Compound  Case  Functional  Remark  IR intensity per cell summed over both in-plane directions [km/mol]
α-cristobalite SiO2(101) with a single-silanol density of 4.9 nm⁻²  band of the antisymmetric Si-O stretch of O bonded to two Si (one mode per cell) at the reacting site before the step O-SiH3* + H2O → O-SiH2(OH)* + H2 (earlier: SiH3(NiPr2) binds at O-H and loses NiPr2 as HNiPr2), 1.6 nm² per periodic cell  GGA-PBEsol  not checked against measurements; rough, from few k-points  93